First-principles data

* C_i at the 52.2° Σ75 (3 -4 0)/(2 -11 10) asymmetric GB in NiAl (CsCl type), MLFF-screened site, rank 1 out of 108 counting from the most stable, areal solute concentration 0.81 atoms/nm²: r2SCAN (remark: not checked against measurements; may depend on the cell's size) solute segregation energy with respect to its preferred site in bulk NiAl (negative = favourable) -2.02 eV
* a shorted capacitor of tetragonal (P4mm) PbTiO3 (001) between Pt(001) electrodes, 17 cation planes thick, ending in PbO, fcc Pt strained to fit the film, single domain, with Ba in place of all the outermost cations at its top interface, polarized toward the top interface: r²SCAN+rVV10 (remark: not checked against measurements; carriers spilled into the film in r2SCAN+rVV10, so barriers and fields reflect a pinned band edge, not the interface) ratio of the out-of-plane polarization in the middle of the film to that of the bulk 78 %
* clean C54-TiSi2(001), Cl atom (bonded to Ta, and to Ti of the surface; one of 4 alike) of intact adsorbed TaCl5, adsorbed at a surface density of 0.64 × 10¹⁴ per cm²: r²SCAN ΔSCF on r²SCAN+rVV10 geometries (remark: its lab check passed, but had no case like this; the thin slab distorts; the surface is metastable, as it has a lower form; at best metastable, as a reacted form is lower) Cl 2p3/2 core-level binding energy relative to EF (calibrated against one experimental peak) 198.62 eV
* amorphous Si3N4 with 4.3 NH2 and 4.3 NH per nm², reaction Si(OH)(OtBu)3 → C12H27O4Si* + H* (by O-H scission, opening one of the surface's Si-N bonds; Si(OH)(OtBu)3 = tris(tert-butoxy)(hydroxy)silane), 1.16 nm² cell, gas at 10 Pa: transition-state theory on rev-vdW-DF2//r²SCAN+rVV10 (remark: this method missed its lab check on sticking probabilities; a lower path may exist; crowded by its periodic images; its edge-sharing tetrahedra may be unusually reactive; one patch of a glass that a learned potential made; the slab has a lower form) Arrhenius activation energy Ea with the adsorbed state as initial state, T = 250 °C 0.83 eV, log10 of the rate constant from the adsorbed state in s⁻¹ at 250 °C 4.6, log10 of the rate constant of the reverse reaction in s⁻¹ at 250 °C 2.3, log10 of the site-normalised forward rate (s⁻¹) at 250 °C, reverse step neglected 0.9
* gaseous BCl(OEt), name: chloro(ethoxo)boron: r²SCAN-D4//ωB97X-D3(BJ) (remark: not checked against measurements; an electronic state is unsure) vertical detachment energy (VDE) of the anion as a loosely bound fragment complex 3.96 eV
* amorphous SiO2 with 4.1 OH/nm², reaction Mo(CO)6 → Mo(CO)5* + CO at a full inhibitor layer of butanoic acid (bound by nPrCOOH + OH* → C4H7O2* + H2O; 3.4 per nm²), surface cell area 1.45 nm²: rev-vdW-DF2//r²SCAN+rVV10 (remark: not checked against measurements; one patch of a glass that a learned potential made; the slab has a lower form) ETS − E(separated reactants) 1.18 eV, ETS − EIS, with the adsorbed state as initial state (IS) 1.64 eV, ETS(inhibited) − ETS(uninhibited), each at its best site 0.66 eV, reaction energy to the adsorbed products, relative to the separated reactants 0.76 eV, overall reaction energy, separated reactants to separated products 1.03 eV
* dissociative electron capture by gaseous NbO(OH)3 to give Nb(OH)3 + O⁻: ωB97M-V//ωB97X-D3(BJ) (remark: not checked against measurements; a ground state's spin is unsure) reaction threshold energy from thermochemistry at 0 K 6.18 eV
* the gas-phase dissociative ionization e⁻ + WF3(NH2) → WF3⁺ + NH2 + 2 e⁻: ωB97M-V//ωB97X-D3(BJ) (remark: not checked against measurements; a ground state's spin is unsure; spin-contaminated) reaction threshold energy from thermochemistry at 0 K 12.18 eV
* the reaction MoO2(C2H5)Br* + H* → MoO2Br* + C2H6* on Mo(110): r²SCAN+rVV10//rev-vdW-DF2 (remark: this method puts whole depositions too far uphill) reaction energy E_rxn, non-interacting separate adsorbates 0.67 eV
* amorphous In-Ga-Zn oxide (In:Ga:Zn = 5:1:6), Ga atom (bonded to 4 O; 3.95 Å from the defect) at an O vacancy (charge +2; the missing O was bonded to 2 In and 2 Zn; nearest metals In at 2.2 Å, Zn at 2.2 Å, Zn at 2.2 Å, In at 2.3 Å and Zn at 3.6 Å): r2SCAN (remark: not checked against measurements; a learned potential made the glass; includes a lasting rearrangement of the glass; without the cell's charged background, about 0.2 eV higher per unit of positive charge; with the core hole its sign may differ) Ga 1s XPS binding energy shift (initial-state approximation) referenced to the mean of all Ga sites in the defect-free film -0.05 eV, initial-state contribution to the Ga 1s binding energy shift, referenced to the same atom with no defect present 0.10 eV
* amorphous multicomponent oxide with In, Ga and Zn cations in a mole ratio of 5:1:3, O atom (bonded to 3 In and 1 Zn; 3.03 Å from the defect) at an O vacancy holding one H (charge +1; as H on metal; the missing O was bonded to 2 In and 1 Zn; nearest metals In at 2.1 Å, In at 2.1 Å, Zn at 2.2 Å, In at 3.2 Å and Zn at 3.2 Å): r2SCAN (remark: not checked against measurements; a learned potential made the glass; without the cell's charged background, about 0.2 eV higher per unit of positive charge; with the core hole its sign may differ) O 1s XPS binding energy shift (initial-state approximation) referenced to the mean of all O sites in the defect-free film 0.98 eV, initial-state contribution to the O 1s binding energy shift, referenced to the same atom with no defect present -0.07 eV
* one Au atom on free-standing monolayer 1H-WSe2 with one W vacancy: RPBE on r²SCAN+rVV10 geometries (remark: the same calculation in r2SCAN+rVV10 missed its lab check) binding energy at the most stable site, relative to the free atom (positive = bound) 2.11 eV, penetration transition-state energy vs. free atom -2.07 eV, lowest-energy-site energy with respect to an adatom on the pristine monolayer -1.86 eV, saddle-point energy for permeation through the sheet, relative to an adatom on the pristine sheet -1.82 eV
* Te on Ga's site in free-standing monolayer GaTe: rev-vdW-DF2 (remark: not checked against measurements) q = 0 formation energy w.r.t. solid Te and solid Ga 2.18 eV, formation energy of the neutral defect under Ga-rich conditions 2.75 eV, formation energy of the neutral defect under Te-rich conditions 1.60 eV
* zincblende GeSi in F-43m, point defect Cr_i, using elemental reference phases for the atomic chemical potentials: r²SCAN with HSE06 band edges (remark: a lower state may be missing; not checked against measurements) formation energy for EF in the middle of the band gap 1.99 eV, equilibrium charge state for a mid-gap Fermi level 1 e
* rutile cell of 8 TiO2 formula units with substitution of 2 Sc for Ti and 2 F for O, lowest-energy configuration found, relaxed to zero stress, space group P1, parent rutile axes with a ≤ b: LDA (remark: not checked against measurements; undoped rutile TiO2 comes out much too soft; includes local shifts around the defects) mean polar displacement Δ_Ti along a 0.029 Å, b component of the average Ti polar displacement 0.017 Å, average polar displacement of Ti along c 0.100 Å
* gaseous OsCl4⁺, doublet, cation of: osmium tetrachloride: PBE0-D3(BJ)//ωB97X-D3(BJ) electronic energy of the S = 3/2 state relative to the S = 1/2 state 0.18 eV
* hydroxylated (-111) surface of monoclinic HfO2 with 2.3 terminal and 2.3 bridging OH groups per nm², O atom (bonded to C and Si, and to Hf of the surface) of intact adsorbed SiMe3(OEt), adsorbed at a surface density of 0.76 × 10¹⁴ per cm²: PBEsol ΔSCF on r²SCAN+rVV10 geometries (remark: not checked against measurements) core-level O 1s binding-energy shift (relative to O bonded to C and Si in gaseous SiMe3(OEt)) 0.35 eV
* Ga_i in amorphous AlN, q = +1, mean over supercells: HSE06 on r²SCAN geometries (remark: not checked against measurements; a learned potential made the glass; charge or spin leaves the guest in some cells; a lower path may be missing) migration barrier over 10 Å from the lowest-energy site 3.70 eV
* cubic In3AlAs4 in P-43m, point defect W_Al, atomically ordered alloy: r²SCAN+rVV10 with HSE06 band edges (remark: spin-orbit coupling matters here, and is left out; less sure for a partly filled d or f shell; a charge may not be stable) charge-state transition level (+2/+1) referenced to the VBM 0.02 eV, charge-state transition level (+2/+1) under the CBM 1.02 eV
* HCHO* → HCO* + H* on Ni/Si-terminated NiSi(111): RPBE//rev-vdW-DF2 activation barrier relative to the adsorbed reactant 1.00 eV, transition-state energy referenced to the vapor-phase reactant -0.61 eV
* clean TiN (100) facet, reaction RuO4 → RuO3* + O* at a full inhibitor layer of ethanethiol (bound by EtSH → C2H5S* + ½ H2; 5.0 per nm²), less one molecule per cell,, A = 1.78 nm², P = 10 Pa: transition-state theory on rev-vdW-DF2//r²SCAN+rVV10 (remark: not checked against measurements; its electronic state is in doubt; other bonds change too; the inhibitors move aside, over an unknown barrier; the product can fall back, so it assumes a further step that takes 1 s; with estimated vibrations) log10(r_net / s⁻¹) per site at 150 °C, competing reactions neglected -11.7, log10(r_net / s⁻¹) per site at 250 °C, competing reactions neglected -9.3, log10(r_net / s⁻¹) per site at 350 °C, competing reactions neglected -7.6
* Ir in Fm-3m, N trapped at a vacancy, vacancies in equilibrium, under 1 bar each of NH3 and H2, if no compound forms: r²SCAN+rVV10 on rescaled r²SCAN geometries (remark: not checked against measurements) log10 of the equilibrium concentration of dissolved N in atoms per host atom at 100 °C -57.9, log10 of the equilibrium concentration of dissolved N in atoms per host atom at 400 °C -31.1, log10 of the equilibrium concentration of dissolved N in atoms per host atom at 800 °C -18.5
* gaseous TaHCl3, name: trichlorohydridotantalum: B2GP-PLYP-D3(BJ)//ωB97X-D3(BJ) (remark: not checked against measurements) vertical ionization potential 7.62 eV, adiabatic ionization energy 7.26 eV, EA_vert 1.29 eV, AEA 1.57 eV, vertical electron detachment energy of the anion 1.94 eV
* amorphous InGaZnO4 of low density (5.53 g/cm³), O atom (bonded to 2 In, 1 Ga and 1 Zn at 1.92 to 2.27 Å), defect-free, quenched sample 5: r2SCAN (remark: such values missed their lab check; a learned potential made the glass; the sign means little, as η is near 1) NQCC C_Q for ¹⁷O -1.80 MHz, η (EFG) 0.93
* 2H-WS2 (space group P63/mmc) with Nb replacing 4.17% of the W atoms (7.7×10²⁰ cm⁻³), bulk layered structure, periodically repeated neutral impurities, r2SCAN+rVV10 lattice of the pure host, spin-orbit coupling not included: LAK on r²SCAN+rVV10 geometries (remark: the same calculation in HSE06 missed its lab check) m_opt,c of the pristine host under rigid-band hole doping to the same carrier concentration 0.933 m0, m_opt,⊥c of the pristine host under rigid-band hole doping to the same carrier concentration 0.716 m0
* amorphous multicomponent oxide with In, Ga and Zn cations in a mole ratio of 1:1:4, Zn atom (bonded to 4 O; 3.61 Å from the defect) at an O vacancy holding one H (charge -1; as H on metal; the missing O was bonded to 1 In and 3 Zn; nearest metals Zn at 1.6 Å, Zn at 1.8 Å, In at 2.0 Å, Zn at 2.1 Å and Zn at 3.5 Å): r2SCAN (remark: such values missed their lab check; a learned potential made the glass; it may ionize in a larger cell; metals trap two of the electrons, and in HSE06 such forms are almost never as stable as charge +1) ⁶⁷Zn C_Q -32.1 MHz, η (EFG) 0.85
* diamond cubic elemental silicon, H_i-N_Si, 0 charge state, C_3v configuration: r2SCAN length of the H–Si bond at the defect center in a supercell of 64 lattice sites with single-k-point sampling 1.473 Å, ⟨d(N–Si)⟩ (defect N, 3 neighbors, 64-site cell, 1 k-point) 1.844 Å, total magnetic moment (spin contribution) 0 μB
* O-covered diamond(100) at 7.9 O atoms/nm², starting from the clean (2×1) symmetric-dimer surface, removal of one surface atom as CO2(g), 1.01 nm² supercell: rev-vdW-DF2//r²SCAN+rVV10 (remark: not checked against measurements; a rebuilt layer, which a real surface needn't reach; an upper bound; its electronic state is in doubt; r2SCAN+rVV10's magnetism here may be an artefact) ΔE_rem (minimum over sites found, any ligands supplied by the surface) 3.59 eV
* clean (110)-oriented RuAl surface, Cl atom (bonded to Mo, and to Ru of the surface) of intact adsorbed MoOCl4, adsorbed at a surface density of 1.00 × 10¹⁴ per cm²: r²SCAN on r²SCAN+rVV10 geometries (remark: at best metastable, as a reacted form is lower) ground-state Bader charge of Cl -0.52 e, net Bader charge of the core-ionized chlorine atom, core-hole charge included -0.04 e, adsorbate's uptake of Bader electrons in response to core ionisation (overstates the charge transfer) 0.71
* 4H-carborundum, vanadium-for-carbon substitution, polytype 4H, site C(k), defect charge +3, V off-site after relaxation, similar to interstitial + adjacent vacancy: r2SCAN V displacement from the ideal lattice site 1.55 Å
* penetration of atomic chlorine into the silicon-terminated (111) surface of NiSi2, 2.0 Cl atoms/nm², from the lowest-energy site within 2.58 Å below the surface to the lowest-energy site at a depth of 2.58–5.16 Å: r²SCAN+rVV10 on rescaled rev-vdW-DF2 geometries (remark: not checked against measurements; a host atom moved far off its site; metastable, as a structure with a displaced host atom lies over 1 eV lower; a whole plane shifted sideways, so it may depend on the slab's size) overall electronic energy barrier (w/o ZPVE) 1.29 eV
* gaseous MnCl(CO), name: carbonylchloromanganese: binary-encounter-Bethe (BEB) theory on Hartree-Fock orbitals with an ωB97M-V threshold (remark: not checked against measurements; Hartree-Fock's electronic state may differ from DFT's) electron-impact total ionization cross section (TICS) at 8 eV 0.0312 Å², electron-impact total ionization cross section (TICS) at 10 eV 0.237 Å², electron-impact total ionization cross section (TICS) at 12 eV 0.425 Å², electron-impact total ionization cross section (TICS) at 15 eV 1.33 Å², electron-impact total ionization cross section (TICS) at 20 eV 3.15 Å², electron-impact total ionization cross section (TICS) at 30 eV 5.88 Å²